{"compound": "CaInGe", "space_group": "P6_3/mmc, hexagonal", "method": "HSE06", "near-Fermi-level density of states (DOS, window half-width ≈ 0.4 eV) [states/eV per atom]": 0.151, "Voigt–Reuss–Hill shear modulus [GPa]": 26.99, "polycrystalline Young's modulus (Hill) [GPa]": 67.59, "elastic constant C11 [GPa]": 93.82, "elastic constant C12 [GPa]": 45.07, "elastic constant C13 [GPa]": 27.59}
{"compound": "Ti6IrPd", "space_group": "Pm-3, cubic", "method": "LDA", "near-Fermi-level density of states (DOS, window half-width ≈ 0.4 eV) [states/eV per atom]": 1.400}